Computed values

PBE run on TaTe4 (P4/mcc), (100) surface, 13.3 Å film finished: surface energy σ = 0.1 J/m^2
LAK run on ordered AlTa0.25Nb0.75O4 (Immm), Vac_Al (q = 0) (site 1 of 2), 24-atom simulation cell finished: total magnetization of the cell = 3 μ_B, highest spin moment of any atom = 0.443 μ_B